DFT results

| formula | space group | case | theory | remark | result |
|---|---|---|---|---|---|
| wurtzite OZn | No. 186 | Cu_{Zn}-Ga_{Zn} associate, charge +1, spin 1/2, about C1 symmetry, nucleus: O with 4 Zn at 1.97 to 1.98 Å, 4.97 Å from the atom with the most spin | r²SCAN on HSE06 geometries | in a test radical the isotropic part was over 25% off the all-electron value | isotropic part of the ¹⁷O hyperfine tensor -2.06 MHz; ¹⁷O dipolar hyperfine coupling T (A∥ = a_iso + 2T) -1.15 MHz |
| α-quartz SiO2(10-10) with 7.6 vicinal silanols per nm² | - | etch step (*O)3SiF + HF(g) + NH3(g) → (*O)2SiF2 + *OH + NH3(g) (HF breaking the Si-O back bond, with NH3 as the proton's relay), simulation box with 1.31 nm² in-plane area | rev-vdW-DF2//r²SCAN+rVV10 | r2SCAN+rVV10 missed its lab check on barriers; a higher saddle may lie on the way; the reference surface relaxed to a lower form | barrier height relative to the separated reactants -0.16 eV; activation energy Ea of the reverse reaction from an intermediate 0.09 eV |
| bare β-Si3N4 (10-10) surface | - | Cl atom (bonded to Si, and to Si of the surface) of intact adsorbed SiH2Cl2, adsorption density 0.76 nm⁻² | HSE06 ΔSCF on r²SCAN+rVV10 geometries | not checked against measurements; at best metastable, as a reacted form is lower | EB(Cl 2p3/2) − EB(Cl 2p3/2, Cl bonded to Si in SiH2Cl2 gas) 0.39 eV |
| monoclinic HfO2 | P21/c | In on Hf's site next to Ta on Hf's site, charge -1, spin 1/2, about C1 symmetry, nucleus: In with 7 O at 2.11 to 2.41 Å, part of the defect, 3.27 Å from the atom with the most spin | r²SCAN on HSE06 geometries | - | indium-115 quadrupole coupling constant eQV_zz/h 76.4 MHz; spin density integrated over the atom's Voronoi cell 0.007 electrons |